Calculations on AlFe₂Ge [P4/mmm] with PBEsol+DMFT yield a maximum PM-phase persistent d-shell moment of 0.248 μB and a largest equal-time local magnetic moment of any d shell of 1.638 μB.
With PBEsol+DMFT, we obtain for Cs2SrMnBr6 [P-3m1] a maximum PM-phase persistent d-shell moment of 4.875 μB and a largest equal-time local magnetic moment of any d shell of 4.888 μB.
With PBEsol+DMFT, we obtain for a (1 0 0)-oriented surface of FeTlSe₂ [C2/m] (10.3 Å thin film) (remark: not the ground state) a maximum PM-phase persistent d-shell moment of 0.943 μB, a largest equal-time local magnetic moment of any d shell of 2.042 μB and a QP mass enhancement of 2.091.
Calculations on Cu replacing Co (Cu_Co) (14-fold site) in Al₅Co₆Ge [Cmmm] (doped with 8.33% copper) with PBEsol+DMFT yield a maximum PM-phase persistent d-shell moment of 0.299 μB and a largest equal-time local magnetic moment of any d shell of 1.338 μB.
With PBEsol+DMFT, we obtain for a neutral Te-on-Pb antisite in Pb3Mn3P2TeO14 [P321] (46-atom cell) (remark: not the ground state) a maximum PM-phase persistent d-shell moment of 4.844 μB and a largest equal-time local magnetic moment of any d shell of 4.860 μB.
With PBEsol+DMFT, we obtain for SnFe₂F₆ [C2/m] a maximum PM-phase persistent d-shell moment of 3.910 μB and a largest equal-time local magnetic moment of any d shell of 3.923 μB.
With PBEsol+DMFT, we obtain for the (10-10) surface of Ba3MnSb2O6 [P-3m1] (5.0 Å film) a maximum PM-phase persistent d-shell moment of 3.855 μB and a largest equal-time local magnetic moment of any d shell of 3.959 μB.
With PBEsol+DMFT, we obtain for MAX-phase GaV₂C a maximum PM-phase persistent d-shell moment of 0.142 μB and a largest equal-time local magnetic moment of any d shell of 1.794 μB.
With PBEsol+DMFT, we obtain for a neutral Mo monovacancy (V_Mo) in MoW₂Ta [F4̄3m] (32-atom host supercell) a maximum PM-phase persistent d-shell moment of 0.076 μB and a largest equal-time local magnetic moment of any d shell of 1.725 μB.
Calculations on Sr2ScRuO6 [C2/m] with PBEsol+DMFT (remark: not the ground state) yield a maximum PM-phase persistent d-shell moment of 2.344 μB and a largest equal-time local magnetic moment of any d shell of 2.661 μB.
Calculations on ZnPdNa₂O₄ [P2/m] with PBEsol+DMFT yield a maximum PM-phase persistent d-shell moment of 0.035 μB and a largest equal-time local magnetic moment of any d shell of 1.101 μB.
With PBEsol+DMFT, we obtain for Al₄NiRu₃ [Pmmm] a maximum PM-phase persistent d-shell moment of 0.100 μB and a largest equal-time local magnetic moment of any d shell of 1.366 μB.